Task: estimate the r2SCAN result for sulvanite Cu₃NbTe₄.
Answer: powder d 29.8 pm/V, largest d with pump and harmonic polarised alike 40.7 pm/V, refractive index 3.066 and Miller ratio 0.050 pm/V

Q: What does r2SCAN give for La₃Bi₅O₁₂ (I-43m)?
A: The powder d is 3.40 pm/V, the largest d with pump and harmonic polarised alike is 4.64 pm/V, the refractive index is 2.168 and the Miller ratio is 0.067 pm/V.

Q: What does r2SCAN give for beta-AgVO₃ (Cm)?
A: The powder d is 4.32 pm/V, the largest d with pump and harmonic polarised alike is 7.13 pm/V and the Miller ratio is 0.032 pm/V.

Task: estimate the r2SCAN result for BaSiTeO₆ (P312).
Answer: powder d 1.98 pm/V, largest d with pump and harmonic polarised alike 2.87 pm/V and Miller ratio 0.193 pm/V

Task: estimate the r2SCAN result for C₆H₄Cu₂N₂S₂ (Ama2).
Answer: powder d 9.42 pm/V, largest d with pump and harmonic polarised alike 16.2 pm/V and Miller ratio 0.236 pm/V

Task: estimate the r2SCAN result for YAl3N4 (Cm).
Answer: powder d 7.64 pm/V, largest d with pump and harmonic polarised alike 13.3 pm/V and Miller ratio 0.118 pm/V

Q: What does r2SCAN give for Zn₂VIO₇ (Pc)?
A: The powder d is 2.79 pm/V, the largest d with pump and harmonic polarised alike is 4.29 pm/V and the Miller ratio is 0.078 pm/V.

Q: What does r2SCAN give for ordered W₀.₇₅Mo₀.₂₅Se₂ (P-6m2)?
A: The powder d is 4.10 pm/V, the largest d with pump and harmonic polarised alike is 5.94 pm/V and the Miller ratio is 0.003 pm/V.

Task: estimate the r2SCAN result for Ba2SrTi3O9 (Cmm2).
Answer: powder d 11.8 pm/V, largest d with pump and harmonic polarised alike 14.3 pm/V and Miller ratio 0.130 pm/V

Q: What does r2SCAN give for InAsO₃ (R3m)?
A: The powder d is 2.64 pm/V, the largest d with pump and harmonic polarised alike is 6.24 pm/V and the Miller ratio is 0.162 pm/V.

Q: What does r2SCAN give for AgC₁₂N₂H₈Cl (C2)?
A: The powder d is 2.62 pm/V, the largest d with pump and harmonic polarised alike is 4.06 pm/V and the Miller ratio is 0.156 pm/V.

Q: What does r2SCAN give for YAgCr2O8 (I-4)?
A: The powder d is 17.7 pm/V, the largest d with pump and harmonic polarised alike is 24.2 pm/V and the Miller ratio is 0.171 pm/V.

Task: estimate the r2SCAN result for TeOF₂ (P2₁).
Answer: powder d 1.21 pm/V, largest d with pump and harmonic polarised alike 2.07 pm/V and Miller ratio 0.131 pm/V

Q: What does r2SCAN give for Ag(C₈H₆ON₄S)(PF₆) (Cm)?
A: The powder d is 19.4 pm/V, the largest d with pump and harmonic polarised alike is 34.0 pm/V and the Miller ratio is 2.131 pm/V.

Q: What does r2SCAN give for Li2CdSiO4 (Pmn21)?
A: The powder d is 0.36 pm/V, the largest d with pump and harmonic polarised alike is 0.57 pm/V and the Miller ratio is 0.042 pm/V.

Q: What does r2SCAN give for SrNbAsO₆ (P312)?
A: The powder d is 2.48 pm/V, the largest d with pump and harmonic polarised alike is 3.59 pm/V and the Miller ratio is 0.114 pm/V.